Formula  Symmetry  Functional  Average distance between Ru and its 12 nearest neighbours [Å]
Co2RuNiCu3  Amm2  DFT (PBEsol)  2.510
orthorhombic Ru$_{2}$Rh$_{2}$Co$_{5}$  #44  DFT (r2SCAN)  2.608